* TaSi3C3Sn (#160): vdW-DF-cx DOS within ~0.2 eV of E_F 0.415 states/eV per atom
* TiSSe (#164), under 2 GPa: LDA DOS within ~0.2 eV of E_F 0.288 states/eV per atom